Computed values

(1 0 0)-oriented orthorhombic CoZrSi surface (space group Pnma, orthorhombic), film 16.0 angstroms in thickness by r2SCAN+rVV10 => DOS within ~0.2 eV of E_F 0.683 states/eV per atom
monoclinic VZr2Hf2N5 (space group C2/m, monoclinic) by r²SCAN => DOS within ~0.2 eV of E_F 0.326 states/eV per atom, spin polarization around the Fermi energy 7.68 %, maximum local spin moment 1.773 μ_B